DD-RSH-CAM gives Sb_Si in alpha-quartz SiO₂ a shortest Sb–O separation, defect charge +1 of 1.81 Å, an off-center displacement of Sb (charge state +1) of 0.08 Å, a shortest Sb–O separation, defect charge 0 of 1.87 Å, an off-center displacement of Sb (charge state 0) of 0.30 Å, a shortest Sb–O separation, defect charge -1 of 1.96 Å and an off-center displacement of Sb (charge state -1) of 0.68 Å.

r2SCAN+rVV10 gives the reaction SiHCl3(g) → SiHCl2* + Cl* (dissociative adsorption) at the two atoms of one dimer (bare Si and bare Si) on Si(001)-2×1 with H background coverage around the reaction site and one Sb surface atom at the nearest like site not bonded to that site (no H on Sb, 2.36 nm² surface cell) (remark: not checked against measurements) an E_ads before reaction (negative = bound) of -0.39 eV and a ΔE_rxn from the separated reactants to the product of -2.44 eV.

CCSD(T)//ωB97X-D3(BJ) predicts that gaseous BF2Cl (name: chlorodifluoroborane) (remark: not checked against measurements; the ion is at best metastable) has an EA_ad of -0.22 eV and an anion vertical electron detachment energy (VEDE) of 1.52 eV.

r2SCAN+rVV10 gives O adsorbed on clean Ru(0001), coverage 1.3 nm⁻² (surface area of 0.76 nm² per cell) a mean Bader charge (added O bonded to 3 Ru, in an hcp hollow) of -0.92 e and a mean O-Ru bond length (added O bonded to 3 Ru, in an hcp hollow) of 1.984 Å.

r2SCAN+rVV10 gives an adsorbed Ir monomer on compressively strained Ti(0001) (1.5%, biaxial) (remark: not checked against measurements) an adatom migration barrier for hopping in the most favourable direction of 0.289 eV.

RPBE//r2SCAN+rVV10 predicts that the reaction H* + H* → H2(g) (recombinative desorption) at neighbouring atoms of two dimers in one row (Si-H and Si-H) on otherwise clean Si(001)-2×1, with one P atom in the nearest like top site that isn't bonded to the site (2.36 nm² cell) (remark: not checked against measurements; a bare dimer is flat rather than buckled in some state) has a reaction energy to the separated products of 1.47 eV and an energy change of reaction up to the adsorbed products of 1.92 eV.

r2SCAN+rVV10 gives Mn dopant on the Ti sublattice at the (100)-plane 180° domain wall in tetragonal PbTiO₃ (coherently strained on SrTiO₃, defect in the 0 charge state at (0.5, 0.5, 0.5) of the non-polar reference cell, areal defect density on the wall 1/65 Å⁻², flat-wall migration) (remark: not checked against measurements) an activation energy of the single wall step that crosses the defect, taken in the easier direction of 0.351 eV, a ΔE‡ of the domain-wall step through the defect, harder direction of 0.352 eV, a highest overall energy barrier for domain-wall motion past the defect in the easier direction of 0.420 eV, an overall energy barrier for the domain wall to pass the defect, harder direction of 0.421 eV and a domain-wall motion barrier without the defect, for the same wall area of 0.317 eV.

HSE06+rVV10 on r2SCAN+rVV10 geometries gives single Mg adatom on a free-standing pristine GaS monolayer (remark: not checked against measurements) a through-sheet diffusion barrier from where the atom lands of 1.85 eV.

r2SCAN+rVV10 predicts that Ba-doped m-Hf₀.₅Zr₀.₅O₂ (P21/c), 3.12 cat% Ba, with 1.56% compensating O vacancies (polar-phase (001) in-plane lattice, ε∥ = +1%, this phase in its lowest-energy epitaxial orientation, single quasirandom Zr₁₆Hf₁₅BaO₆₃ supercell) has a density (ρ) of 7.816 g/cm³ and an effective frequency of the polar phonons of 330 cm-1.

transition-state theory on r2SCAN+rVV10 predicts that bis(cyclopentadienyl)ruthenium adsorbed on a full inhibitor layer of acetic acid (bound by AcOH → C2H3O2* + ½ H2; 6.7 per nm²), less one molecule per cell, on clean Cu(111) surface (lateral cell area 1.48 nm², under 10 Pa of gas) (remark: not checked against measurements; with estimated vibrations) has a log10 of the equilibrium fractional coverage by the intact molecule at 250 °C, ignoring reactions of -7.0.

r2SCAN predicts that an In atom (bonded to 5 O at 2.07 to 2.28 Å) in amorphous In-Ga-Zn-O (In:Ga:Zn = 2:3:1) (quenched structure 2, no defects) (remark: such values missed their lab check, which had only other elements; a learned potential made the glass) has a QCC C_Q for In-115 of 235 MHz and a ηQ of 0.51.

r2SCAN+rVV10//rev-vdW-DF2 gives the CHCHCCHC* + O* → CCHCCHC* + OH* step on the (111) surface of Ni (remark: the same calculation in rev-vdW-DF2 missed its lab check) an E_act vs. separately adsorbed reactants of 1.51 eV.